Calculated properties

crystal	space group	system	method	remark	result	measured
cubic BaTiO₃	Pm-3m, cubic	(111) in-plane biaxial strain of -1%	LDA	-	calculated electronic band gap 1.67 eV	unstrained BaTiO3 (Pm-3m): band gap 3.41 eV (thermal gap from high-temperature equilibrium conductivity (above 600 C), conductivity minimum vs PO2)
In₂SbBi	P4mm, tetragonal	-	LDA	without LO-TO splitting	maximum zone-center phonon frequency (no LO-TO splitting) 139 cm-1	-